Computed values

ScLi4Sn intermetallic (F-43m)
functional: LDA
DOS within ~0.2 eV of EF: 0.858 states/eV per atom

Zn2GaPN4 (I-4)
functional: MACE-MPA-0 (machine-learned potential)
bulk modulus: 159 GPa

NiC2N2SeS (Cm), spins 120° spiral
functional: HSE06
net spin moment: 0.0 μ_B/atom

lanthanum lithium cadmium arsenide LaLiCdAs2 (P3m1), +1.5% biaxial strain in the (0001) plane, other dimensions held
functional: mTASK
conduction-band effective mass: 0.29 m_e